Computed values

Crystal & Symmetry & Case & Functional & Remark & Result \\
\hline
RuIn3 & P42/mnm & holes & r2SCAN with spin–orbit coupling & The undoped crystal's own electrons and holes change the coefficient by 10 μV/K or more up to 10¹⁹ per cm³ at 600 K and up to 10²⁰ at 900 K, and the second set's often at heavier doping and lower temperature too. Those values hang on the gap, and on giving electrons and holes the same relaxation time. HSE06 gives these bands a gap of 0.56 eV & S (900 K, doping 1e+18 cm⁻³) 170 μV K⁻¹; S (900 K, doping 1e+19 cm⁻³) 194 μV K⁻¹; S (900 K, doping 1e+20 cm⁻³) 257 μV K⁻¹; S (900 K, doping 1e+21 cm⁻³) 136 μV K⁻¹ \\
tetragonal CaTiO3 & I4/mcm & electrons & r2SCAN with spin–orbit coupling & - & S (300 K, doping 1e+18 cm⁻³) -666 μV K⁻¹; S (300 K, doping 1e+19 cm⁻³) -468 μV K⁻¹; S (300 K, doping 1e+20 cm⁻³) -270 μV K⁻¹; S (300 K, doping 1e+21 cm⁻³) -87 μV K⁻¹ \\